Cu Σ11(113) GB in a 5× cell co-doped with C (interstitial site 1 plus loose substitutional site) and S (tight substitutional site) by PET-MAD (a learned potential) -> E_seg per defect -0.595 eV, grain boundary excess energy -0.198 J m-2, volume expansion per unit boundary area 0.709 Å
boron dopant replacing silicon at site 1 of atomic plane 4 (coordinated by 4 Si) at the interface between silicon and amorphous Ti0.50Si0.50, sample 26 by r²SCAN (VASP, relaxed, k points: 4) -> dopant segregation energy referenced to the bulk -0.758 eV, change in electron barrier height (ΔΦB,n) 0.543 eV, extra volume due to the impurity atom -11.7 Å³
(11-22) GB in Ru with C inserted in interstice 1 by r²SCAN (our DFT code, on a learned potential's structure, coarse mesh) -> E_seg per defect -0.955 eV, grain boundary excess energy 0.144 J m-2
O2 on a W monolayer on Re(0001) under -3% strain with 3/4 ML of preadsorbed O by PET-MAD (a learned potential) -> ΔE‡(O2 dissociation) 0.00 eV, ΔE for dissociative adsorption of O2 -9.25 eV